First-principles data

GGA-PBE predicts that La3W2N7 (Fmm2) has a net magnetic moment μ of 0.00 μ_B/atom.
r2SCAN+U+rVV10 predicts that rhombohedral LiMnPO4·6H2O (No. 161) (remark: the magnetic order is undecided) has a maximum local moment m_max of 4.29 μ_B and a spontaneous magnetization of 0.28 T.
r2SCAN+U predicts that rhombohedral IrNi3O6 (No. 148) has a maximum local moment m_max of 1.61 μ_B, a spontaneous magnetization of 0.34 T and an energy change from FM to the most stable non-FM ordering of -37 meV per magnetic atom.
r2SCAN+rVV10 gives orthorhombic AuTlS2 (No. 63) (spin polarisation off) a calculated band-gap energy of 0.20 eV.
r2SCAN+D4 gives orthorhombic AuOBr (No. 67) a layer exfoliation energy of 8.8 meV/Å² and a depth of the freestanding layer's conduction band minimum below the vacuum level of 6.17 eV.
r²SCAN predicts that tetragonal InBa2I3F2 (No. 139) has a net magnetic moment μ of 0.00 μ_B/atom.
r²SCAN predicts that FeOs2As6 (Pnnm) has a net magnetic moment μ of 0.00 μ_B/atom.
r²SCAN predicts that orthorhombic ordered NiSn0.2Si0.8 (No. 36) has a decomposition energy (negative if stable) of 36 meV/atom and a N(E_F) of 0.25 per eV per atom.
r²SCAN gives KTm(SO4)2 (C2/m) a V/N of 15.7 Å^3/atom.
r²SCAN gives rutile iron(II) fluoride a formation energy per atom of -2.37 eV per atom. Measurements on FeF2 (P42/mnm) find a formation enthalpy of -706 kJ/mol (TiO2 type).
r²SCAN predicts that orthorhombic manganese dioxide (No. 60) has a density ρ of 5.33 g/cm^3 and a cohesive energy of 4.96 eV per atom. In the lab, MnO2 (phase not stated) shows a density of 4.9 g/cm³ (specific gravity) and a cohesive energy of 1299.1 kJ/mol (298.15 K, atomisation enthalpy at 298 K).
r²SCAN gives triclinic MnNi4Li3O8 (No. 2) a density ρ of 5.28 g/cm^3, a decomposition energy (negative if stable) of 11 meV/atom and a cohesive energy of 4.74 eV per atom.